Simulation summary

- Cs₂RbInAs₂ in Ibam: r2SCAN+rVV10 principal component of the electric field gradient at the arsenic site -16.4 ×10²¹ V/m², asymmetry parameter η of the As EFG tensor 0.07, magnitude of the As quadrupole coupling constant 123 MHz, position of the highest-frequency peak in the arsenic NQR spectrum 61.7 MHz
- ScMgNb in P4/nmm: r2SCAN mean atomic volume 21.7 Å3/atom